DFT results

trigonal TmAgGeTe3 (P3m1) by r2SCAN+rVV10 -> E_form -0.66 eV/atom